triclinic PbBi₆O₄(PO₄)₄ (P-1), valence-band holes
functional: r2SCAN with spin–orbit coupling
thermopower at 600 K for a doping level of 1e+18 cm⁻³: 744 uV/K
thermopower at 600 K for a doping level of 1e+19 cm⁻³: 545 uV/K
thermopower at 600 K for a doping level of 1e+20 cm⁻³: 348 uV/K
thermopower at 600 K for a doping level of 1e+21 cm⁻³: 155 uV/K

ZnMnTe2 (P-4m2)
functional: r2SCAN+rVV10
magnetic moment per atom: 0.0 Bohr magnetons per atom